* zuktamrurite (iron diphosphide), (010) facet, 8.4 Å slab: PET-OMat-S (machine-learned potential) specific surface energy 1.7 J/m²
* hexagonal barium dichloride (10-10) surface, 6.9 Å slab: MACE-MPA-0 (machine-learned potential) specific surface energy 0.2 J/m²
* trigonal GeSi<sub>2</sub>C<sub>2</sub>Sn (11-20) surface (space group No. 156), 5.2 Å slab: DFT-PBEsol specific surface energy 1.1 J/m²
* AlGaN2 (space group P3m1), (11-20) surface, 4.7 Å film: DFT-PBEsol specific surface energy 2.2 J/m²